Computed values

formula	space group	case	functional	remark	result
MgZnO2	Pmc21	Er on Mg's site, an ordered alloy	HSE06	-	shortest Er–O bond length, q = +1 2.11 Å; distance of the Er atom from the lattice site, charge +1 0.08 Å
hydroxylated α-Al2O3(0001) (15.3 bridging OH/nm²)	-	band of the O-H stretch of hydrogen-bonded OH bonded to two Al (one mode per cell) at the reacting site before the step Ru(dmbd)(CO)3 → Ru(dmbd)(CO)2* + CO (dmbd = 2,3-dimethylbutadiene), cell area 1.4 nm²	rev-vdW-DF2	such values missed their lab check in r2SCAN+rVV10	harmonic normal-mode frequency 3429 cm⁻¹